Computed values

GePN3 in P21, #4, 300 K by r2SCAN -> κL along a in a single 100 nm grain 16 W/(m·K), b-axis κph within one 100 nm crystallite 18 W/(m·K), grain-interior phonon thermal conductivity parallel to c at 100 nm grain size 16 W/(m·K)
Sr3AsP in P21/c, #14, 600 K by r²SCAN+rVV10 -> κL along a in a single 100 nm grain 0.83 W/(m·K), b-axis κph within one 100 nm crystallite 0.66 W/(m·K), grain-interior phonon thermal conductivity parallel to c at 100 nm grain size 0.80 W/(m·K)
LaNiO2 in P4/mmm, #123, 300 K by r²SCAN+U -> κL along a in a single 100 nm grain 5.7 W/(m·K), b-axis κph within one 100 nm crystallite 5.7 W/(m·K), grain-interior phonon thermal conductivity parallel to c at 100 nm grain size 5.1 W/(m·K)
Cs2Au2SnS4 in Fddd, #70, 300 K by r²SCAN+rVV10 -> κL along a in a single 100 nm grain 1.1 W/(m·K), b-axis κph within one 100 nm crystallite 0.45 W/(m·K), grain-interior phonon thermal conductivity parallel to c at 100 nm grain size 0.29 W/(m·K)